Simulation summary

With r2SCAN, we obtain for Al2B3N5 (I-4m2) a cell length a of 2.744 Å and a length of lattice vector c of 20.08 Å.

With HSE06, we obtain for a (11$\bar{2}$0)-oriented surface of Pb3 S3 Se1 Sn1 (R3m) (6.3 Å film) (remark: doubtful: the cell's symmetry or starting geometry may have kept it from a lower structure) a calculated bandgap of 0.98 eV.